Q: What does DFT-r2SCAN give for the (201) surface plane of monoclinic Ni3P2 (C2/m) (terminated by Ni over P)?
A: The tensile surface stress τ averaged over in-plane directions is -1.2 N/m.

Task: estimate the DFT-r2SCAN result for the (100) surface of RhSbP (P21/c) (ending in Sb over Rh).
Answer: tensile surface stress τ averaged over in-plane directions 1.6 N/m

Q: What does DFT-r2SCAN give for the (111) surface plane of tetragonal InPdAu2 (P4/mmm) (terminated by InPdAu2 over InPdAu2)?
A: The tensile surface stress τ averaged over in-plane directions is 3.2 N/m.

Q: What does DFT-r2SCAN give for the (010) surface plane of orthorhombic Ca2Nb2O7 (calcium pyroniobate) (Cmc21) (terminated by O over Ca and O)?
A: The tensile surface stress τ averaged over in-plane directions is 0.1 N/m.

Task: estimate the DFT-r2SCAN result for the (001) surface plane of tetragonal ordered Mg0.25Zn0.75Se (I-42m) (terminated by a half-occupied layer of Zn over 2 Se).
Answer: tensile surface stress τ averaged over in-plane directions -0.3 N/m

Q: What does DFT-r2SCAN give for the (10-10) surface plane of trigonal ThNaKF6 (P-3) (terminated by a half-occupied layer of Na over F)?
A: The tensile surface stress τ averaged over in-plane directions is 0.1 N/m.

Task: estimate the DFT-r2SCAN result for the (10-10) surface plane of hexagonal Al5Ba3 (P63/mmc) (terminated by a half-occupied layer of Ba over 2 Al).
Answer: tensile surface stress τ averaged over in-plane directions 0.1 N/m

Task: estimate the r²SCAN+rVV10 result for the (010) surface plane of orthorhombic In4HgTe3 (Pmn21) (terminated by In2Te2 over Te).
Answer: tensile surface stress τ averaged over in-plane directions 0.2 N/m

Task: estimate the DFT-r2SCAN result for the (10-10) surface plane of hexagonal SnRhTh (P-62m) (terminated by a half-occupied layer of SnRhTh over Sn).
Answer: tensile surface stress τ averaged over in-plane directions 1.6 N/m

Task: estimate the DFT-r2SCAN result for the (103) surface plane of tetragonal In2Mg4N (I41/amd) (terminated by Mg2In over Mg2InN).
Answer: tensile surface stress τ averaged over in-plane directions 0.7 N/m

Q: What does DFT-r2SCAN give for the (100) surface plane of monoclinic Ga3PdMg3 (C2/m) (terminated by a half-occupied layer of Mg over Pd)?
A: The tensile surface stress τ averaged over in-plane directions is 1.2 N/m.

Task: estimate the r²SCAN+rVV10 result for the (101) surface of SrPd2Bi2 (P4/nmm) (ending in Sr over PdBi).
Answer: tensile surface stress τ averaged over in-plane directions 1.1 N/m